Simulation summary

Formula & Symmetry & System & Functional & Remark & Anisotropic component (A∥ − A_iso)/2 of the ⁹¹Zr hyperfine tensor [MHz] \\
\hline
monoclinic ZrO2 & P21/c, monoclinic & O-site F complexed with Zr-site Y, charge +1, spin 1/2, on the O site with 3 Zr at a mean 2.09 Å, about C1 symmetry, nucleus: Zr with 7 O at 2.05 to 2.28 Å, 2.18 Å from the atom with the most spin & HSE06 & the isotropic part lacks core polarization & 0.57 \\